Computed values

OH-terminated m-ZrO2(-111) (4.5 bridging OH nm⁻²), surface Zr atom (bonded to 7 O; 1.6 Å below the adsorbate-free surface's top heavy atom) beside reacted H2S (split into SH (on Zr) and H (on O)), adsorption density 0.75 nm⁻² by r2SCAN on r2SCAN+rVV10 geometries (remark: other products may be lower) -> net Bader charge of the zirconium atom in the ground state 2.66 e, Bader charge on Zr in the core-hole state, including the charge of the hole 2.72 e